DFT results

A neutral Li interstitial (Li_i) in Sc2GeSe4 (space group No. 160) (28-atom simulation cell, with respect to the elemental phases) was studied in r2SCAN+rVV10, where its formation energy equals -1.7 eV.